hexagonal TiSiC2 [No. 186] by GGA-PBEsol → length of lattice vector a 3.226 angstrom, c 10.29 angstrom, density ρ 3.580 g cm⁻³, average nearest-neighbor distance 1.916 angstrom, smallest first-neighbour distance of carbon 1.880 angstrom, longest C bond length in the first coordination shell 2.105 angstrom